Mg on Si's site next to Sc on Si's site in 4H-SiC (P63mc) (4H polytype, charge 0, spin 3/2, on the hexagonal site of Si and the quasi-cubic site of Si, about Cs symmetry, nucleus: Si with 4 C at 1.82 to 1.89 Å, 1.82 Å from the atom with the most spin, mean of 2 alike) was studied in PBEsol on HSE06 geometries (remark: the ground state is unsure), where its spin density integrated over the atom's Voronoi cell equals 0.011 electrons.
Ge solute atom at the Σ9 (221) symmetric tilt grain boundary about the [1-10] axis in body-centred cubic Mo (one solute per 0.89 nm² of boundary area) was studied in PBEsol (remark: the same calculation in r2SCAN missed its lab check), where its solute segregation energy to the lowest-energy site from a substitutional site in bulk Mo (negative if bound) equals -1.08 eV.
the aqueous cleavage of the Ta-O bond of TaO(OH)2-OTaO(OH)2 (a cluster model of Ta2O5) by OH⁻ (3 further explicit waters, etchant at 1 mol/L, hydrolysis) was studied in B3LYP-D4/C-PCM (remark: this method missed its lab check; the metal has fewer neighbors than in many solids, so may react far more easily than its film; the metal may hold too few waters; ωB97M-V's barriers on metals are below measured ones; forms with a further bridge, which can be much lower, were left out), where its free energy difference at 25 °C between the two points that fix the ωB97M-V barrier (upper minus lower) equals 51.8 kJ mol⁻¹.
An O atom (of a hydroxyl; neighbours Ga at 1.88 Å (which has 4 O), Zn at 2.00 Å (5 O); H at 0.966 Å; 0.97 Å from the defect) at interstitial H (charge +1; as a hydroxyl; nearest metals Ga at 2.4 Å, Zn at 2.4 Å, Ga at 3.0 Å, Zn at 3.1 Å and Zn at 3.5 Å) in amorphous GaZnO_x (Ga/Zn = 1/1) was studied in LAK on r²SCAN geometries (remark: such values missed their lab check; a learned potential made the glass; the sign means little, as η is near 1), where its ¹⁷O C_Q equals -6.91 MHz and its quadrupolar asymmetry equals 0.85.
Within r2SCAN, a Zn atom (bonded to 4 O; 2.29 Å from the defect) at interstitial H (charge -1; as H on metal; nearest metals Zn at 1.6 Å, Zn at 1.7 Å, Zn at 2.3 Å, Zn at 2.5 Å and Ga at 2.9 Å) in amorphous GaZnO_x (Ga/Zn = 1/2) (remark: such values missed their lab check; a learned potential made the glass; usually not the lowest form at this charge) is found to have a ⁶⁷Zn quadrupolar coupling constant C_Q of 11.1 MHz and a quadrupolar asymmetry of 0.79.
The band of the Ir-C stretch of CH2 bonded to C and Ir (2 modes per cell) at the reacting site after the step ZnEt* → Zn* + Et* (earlier: ZnEt2 dissociates at its bond to Et) on clean Ir(111) (lateral cell size 1.0 nm²) was studied in PBEsol (remark: not checked against measurements; the product may have lower forms), where its surface-normal component of the infrared intensity per cell equals 0.1 km/mol.
A Tc-on-Ti substitution (TcTi) in rutile titania (#136) (charge 0, spin 3/2, about D2h symmetry, nucleus: Tc with 6 O at 1.99 to 2.00 Å, part of the defect and with the most spin) was studied in HSE06 (remark: transition-metal guests' couplings missed their lab check; the orbital term is left out, and may be large), where its isotropic hyperfine coupling constant a_iso of ⁹⁹Tc equals -330 MHz and its technetium-99 anisotropic hyperfine coupling b (A∥ = a + 2b) equals 3.73 MHz.
a regular As-As bond with added H and F near the interface of Al2O3 on As-terminated In0.5Ga0.5As(001) (1.2 Å into the In₀.₅Ga₀.₅As from its upper (001) interface with Al₂O₃, arsenic-terminated (interface 1)) was studied in HISS (remark: one site in one model; one charge is only metastable; the defect moves or rebonds away from this site; includes a wider rearrangement of the stack; the same calculation in HSE06 missed its lab check), where its +2/+1 CTL relative to the In₀.₅Ga₀.₅As VBM equals -0.19 eV.
One impact of a neutral 15 eV Ar atom on bare p(2×2)-reconstructed Si₀.₅Ge₀.₅(100) surface with buckled dimers (incident along the normal, aimed at a point 0.1 Å from the highest Si atom, on a line that passes 0.10 Å from Si 0.9 Å below the top and 1.97 Å from Ge 3.1 Å below the top, slab at 0 K) was studied in r²SCAN molecular dynamics (remark: one trajectory, not a mean), where its largest depth attained by Ar along the inward normal from the uppermost host atom (negative above it) equals -0.28 Å, its distance of closest approach between the projectile and any Ge atom equals 2.54 Å, its distance of closest approach between the projectile and any Si atom equals 1.64 Å, its maximum Si recoil energy in the slab equals 8.85 eV and its maximum Ge recoil energy in the slab equals 3.95 eV.
Within r²SCAN ΔSCF, a Ga atom (with a share of the trapped electrons; neighbours O at 1.88, 1.89 and 1.98 Å; nearest metal Ga at 2.54 Å; 4.27 Å from the defect) at an O vacancy holding one H (charge -1; as H on metal; the missing O was bonded to 2 In and 2 Ga; nearest metals Ga at 1.7 Å, Ga at 1.9 Å, In at 2.9 Å, In at 3.4 Å and In at 3.4 Å) in amorphous In-Ga-Zn oxide (In:Ga:Zn = 3:2:1) (remark: not checked against measurements; a learned potential made the glass; it may ionize in a larger cell; metals trap two of the electrons, and in HSE06 such forms are almost never as stable as charge +1; includes a lasting rearrangement of the glass; without the cell's charged background, about 0.2 eV higher per unit of positive charge) is found to have a Ga 2p core-level shift (CLS) from the mean Ga binding energy in the pristine film of -0.57 eV.
Within harmonic transition-state theory on rev-vdW-DF2, the reaction Rh(Me-amd)(CO)2* → Rh(Me-amd)(CO)* + CO* on Rh(111) precovered with 7.6 CO per nm² (1.57 nm² cell, Me-amd: N,N'-dimethylacetamidinate) (remark: this method missed its lab check on clean surfaces' barriers; any barrier to entering the layer is left out; may be too fast, as any rise to the separated fragments isn't counted) is found to have a log10(reaction probability per collision from the gas) at 300 °C, site blocking by the layer ignored of 0.0.
Within ωB97M-V/SMD//B3LYP-D4, Si-Ge bond breaking by HF(aq) in SiGe modeled as a SiF₃-Ge(SiH₃)₃ cluster (associative attack at 1 molar etchant, with 3 more water molecules included explicitly) (remark: this method missed its lab check) is found to have a reactant complex (RC) electronic energy relative to infinitely separated reactants of -25.4 kJ mol⁻¹, a TS1 electronic energy relative to infinitely separated reactants (Si-F bond forming, H transferring) of -24.7 kJ mol⁻¹, an electronic energy of adduct IM1 with respect to the separated reactants of -60.7 kJ mol⁻¹, a ΔE_elec of the Si–Ge bond-breaking transition state TS2 vs. separated reactants of 9.2 kJ mol⁻¹, an electronic energy of the bond-cleaved second intermediate (new substituent at the center) measured from the reactants at infinite separation of -3.7 kJ mol⁻¹ and a TS3 ΔEel vs. isolated reactants (Si-O forming, H transfer) of 2.8 kJ mol⁻¹.